Q: What does WC give for MgCo6GaC2 (magnesium cobalt gallium carbide) (space group Fm-3m) (spins alternating (111) planes)?
A: The net magnetic moment μ is 0.0 μ_B/atom.

Q: What does r2SCAN+rVV10 give for CrPd2O6 (chromium palladium oxide) (space group C2/m) (spins alternating (001) planes)?
A: The net magnetic moment μ is 0.0 μ_B/atom.

Task: estimate the optB86b-vdW result for Cr2Au5Si (space group Pbam) (remark: not the ground state).
Answer: net magnetic moment μ 0.9 μ_B/atom

Q: What does sX-LDA give for GdAlH6 (gadolinium aluminum hydride) (space group R-3m) (on the lattice of PrAlH6)?
A: The net magnetic moment μ is 0.9 μ_B/atom.

Task: estimate the PBEsol+D3(BJ) result for C4H12CuN2O4 (space group P21/c) (at 1 GPa).
Answer: net magnetic moment μ 0.0 μ_B/atom

Q: What does GGA-PBEsol give for KUCuTe3 (potassium uranium copper telluride) (space group Cmcm)?
A: The net magnetic moment μ is 0.3 μ_B/atom.

Task: estimate the HSE06+D3(BJ) result for NbVSe4 (niobium vanadium selenide) (space group Pm) (on the lattice of NbMoSe4).
Answer: net magnetic moment μ 0.3 μ_B/atom

Q: What does HSE give for the Co-Ni-Pt compound Co3Ni3Pt2 (space group Pmmm)?
A: The net magnetic moment μ is 1.2 μ_B/atom.

Q: What does HSE give for the Co-Cu compound CoCu11 (space group C2/m)?
A: The net magnetic moment μ is 0.2 μ_B/atom.

Q: What does r2SCAN+rVV10 give for C1 Cr1 Hf1 N1 (space group Fdd2)?
A: The net magnetic moment μ is 0.7 μ_B/atom.

Task: estimate the GGA-PBEsol result for CaEu2Al6Ge6 (calcium europium aluminum germanide) (space group P-31m) (-4.5% biaxial strain in the (0001) plane).
Answer: net magnetic moment μ 0.9 μ_B/atom

Q: What does HSE give for MgMn4S3Se2 (space group R3m) (remark: not the ground state)?
A: The net magnetic moment μ is 2.0 μ_B/atom.